DFT results

When an O atom (bonded to 2 In and 1 Zn; to 3 In and 1 Zn without the defect; 2.39 Å from the defect) at an O vacancy holding one H (charge -1; as H on metal; the missing O was bonded to 3 In and 1 Ga; nearest metals Ga at 2.0 Å, In at 2.2 Å, In at 2.3 Å, In at 2.7 Å and In at 3.0 Å) in InGaZnO₄ in a low-density amorphous state at 5.53 g/cm³ is calculated with LAK on r2SCAN geometries (remark: such values missed their lab check; a learned potential made the glass; metals trap two of the electrons, and in HSE06 such forms are almost never as stable as charge +1), the ¹⁷O quadrupolar coupling constant C_Q is 2.81 MHz.